Simulation summary

Compound, System, Theory, Remark, Vertical photoionization energy (electron release from charge 0) [eV]
baddeleyite-type HfO2, "Cu_i, total magnetic moment 0 μB for q = +1 and 1 μB for q = 0", HISS, one charge is never the lowest (negative U); such values missed their lab check, 2.18